Calculated properties

Task: estimate the HSE result for an O vacancy near the interface of HfO2/SiO2 on Si(001) (model 2) (within amorphous SiO$_2$, 1.6 Å from interface 3 (second SiO$_2$/HfO$_2$ boundary), site bound to 1 Hf + 2 Si) (remark: one site in one model; one charge is only metastable; the defect moves or rebonds away from this site; not converged with the cell's size; this method missed its lab check).
Answer: +2/0 CTL with respect to the VBM of Si -0.29 eV, trap depth below the Si conduction band, +2/0 transition 1.41 eV, (+2/0) charge transition level above the VBM of amorphous HfO$_2$ 2.46 eV, trap level (+2/0) below E$_C$ of a-HfO$_2$ 3.09 eV, (+2/0) charge transition level above the VBM of amorphous SiO$_2$ 3.33 eV and trap level (+2/0) below E$_C$ of a-SiO$_2$ 4.14 eV

Q: What does HSE give for H interstitial near the Si(110) interface with SiO$_2$ (1.3 Å inside a-SiO$_2$ from interface 1, Si coordination number 2 (q = +1) and 1 (q = -1)) (remark: one site in one model; a metastable level; its rebonding leaves an atom further out short of a bond; this method missed its lab check)?
A: The 0/-1 CTL with respect to the VBM of Si is 0.64 eV, the trap depth below the Si conduction band, 0/-1 transition is 0.49 eV, the (0/-1) charge transition level above the VBM of amorphous SiO$_2$ is 4.17 eV and the trap level (0/-1) below E$_C$ of a-SiO$_2$ is 3.30 eV.

Task: estimate the r²SCAN result for a silicon vacancy with 3 added hydrogen atoms near the interface of Si$_2$N$_2$O on silicon(001) (at a depth of 3.5 Å in the Si from interface 1) (remark: one site in one model; includes a wider rearrangement of the stack; an unsure charge correction; a broken-symmetry spin state; the same calculation in HSE06 missed its lab check).
Answer: +1/0 CTL with respect to the VBM of Si 0.70 eV

Q: What does HSE give for an O vacancy near the Si$_4$O$_5$N$_2$-on-Si(001) interface after F addition to the defect (4.7 Å into the a-Si$_4$O$_5$N$_2$ from interface 1) (remark: one site in one model; its depth differs with its charge; this method missed its lab check)?
A: The +1/0 CTL with respect to the VBM of Si is 0.63 eV.

Task: estimate the TASK result for a Si vacancy near the interface of HfO2 on Si(001) (1.7 Å into the Si from interface 1, the upper (001) face of Si against HfO2, at a site bonded to 4 Si) (remark: one site in one model; one charge is only metastable; the defect moves or rebonds away from this site; includes a wider rearrangement of the stack; the carrier is trapped on other atoms nearby; not converged with the cell's size; the same calculation in HSE06 missed its lab check).
Answer: 0/-2 CTL with respect to the VBM of Si 1.19 eV

Q: What does r²SCAN give for interstitial O near the interface of Hf0.5Zr0.5O2/SiO2 on Si(001) (0.3 Å into the amorphous Hf0.5Zr0.5O2 from interface 2, the first interface of SiO2 with Hf0.5Zr0.5O2, bonded to 1 Hf + 1 O + 1 Zr at charge 0, bonded to 1 Si + 1 Zr at charge -2) (remark: one site in one model; one charge is only metastable; the defect moves or rebonds away from this site; the same calculation in HSE06 missed its lab check)?
A: The 0/-2 CTL with respect to the VBM of Si is -1.27 eV.

Task: estimate the r²SCAN result for a Si vacancy near the interface of Si3N4 on Si(001) (1.2 Å into the Si from interface 1) (remark: one site in one model; one charge is only metastable; includes a wider rearrangement of the stack; the carrier is trapped on other atoms nearby; the same calculation in HSE06 missed its lab check).
Answer: -1/-2 CTL with respect to the VBM of Si 0.81 eV

Q: What does HISS give for an O vacancy near the interfaces of ZrO$_2$ over SiO$_2$ on Si(001) (4.7 Å inside the amorphous ZrO$_2$ layer from interface 3 (second SiO$_2$/ZrO$_2$ boundary), 3 Zr neighbours bonded) (remark: one site in one model; one charge is only metastable; the glass itself may hold the carrier; the defect moves or rebonds away from this site; not converged with the cell's size; a lower structure may be missing; the same calculation in HSE06 missed its lab check)?
A: The +2/-1 CTL with respect to the VBM of Si is 1.56 eV.